PBE gives CsLi3O2 (space group P-3m1) a me* of 0.49 m0.
PBE predicts that thortveitite-type In2Ge2O7 (space group C2/m) (at 12 GPa) has a me* of 0.26 m0.